Within r2SCAN+rVV10, CrVTe4 in C2/m is found to have a cell volume per atom of 25.9 Å³ per atom.
Ni2ZnAl in P4/mmm was studied in r2SCAN, where its average QTAIM atomic volume of Ni equals 14.9 Å³, its average QTAIM atomic volume of Zn equals 11.4 Å³ and its average QTAIM atomic volume of Al equals 5.5 Å³.
La5InSn3 in P63/mcm was studied in r2SCAN, where its average QTAIM atomic volume of La equals 26.6 Å³, its average QTAIM atomic volume of In equals 31.3 Å³ and its average QTAIM atomic volume of Sn equals 41.8 Å³.
SrMg₂BiSb (strontium magnesium bismuth antimonide) in P3m1, no. 156 was studied in r2SCAN+rVV10, where its ΔE_f equals -0.84 eV atom⁻¹.